Calculated properties

Formula; Space group; System; Functional; Result
CuAu-ordered InGaSb2; P-4m2; +2% uniaxial strain along [110]; PET-OMat-S (machine-learned potential); "ΔE vs. the undeformed cell 1.666 meV atom⁻¹; uniaxial stress (tension positive) 0.797 GPa"
rhombohedral Bi2RuFeO6; No. 146; -; DFT (PBEsol); "unit-cell edge length a 5.618 Å; unit-cell parameter c 13.29 Å; mass density 9.200 g/cc; mean nearest-neighbour distance 2.069 Å"
trigonal ordered Ga0.5Al0.5P; No. 156; -; r2SCAN meta-GGA; "unit-cell edge length a 3.865 Å; unit-cell parameter c 18.93 Å; mass density 3.227 g/cc; mean nearest-neighbour distance 2.365 Å"
trigonal Co2OTe; No. 156; +1.2% [11-20] uniaxial strain; DFT (PBEsol); mean ε_trans -0.500 %
ordered BiInSe1.5Te0.5S; -; 2D sheet; DFT (PBE); computed energy gap 1.3 eV
GaAlN2; P3m1; -2.4% biaxial strain in the (11-20) plane; DFT (PBE); εs 9
hexagonal Pd3Ni3GeSi2; No. 174; biaxially strained by +1% in the (0001) plane; DFT (PBE); "unit-cell edge length a 6.284 Å; unit-cell parameter c 3.474 Å; mass density 8.725 g/cc; mean nearest-neighbour distance 2.407 Å; shortest Si–neighbor distance in the first coordination shell 2.347 Å; maximum first-shell Si–neighbour separation r_max 2.522 Å"
monoclinic ordered W0.5Mo0.5S0.25Se1.75; No. 6; biaxially strained by +1.5% in the (001) plane; r2SCAN+rVV10; effective mass of electrons 0.72 m_0